First-principles data

* SrMg$_{2}$In$_{6}$ [Immm, no. 71], (100) slab, slab thickness = 8.9 Å: TM density of states within about 0.2 eV of the Fermi level 0.460 states/eV per atom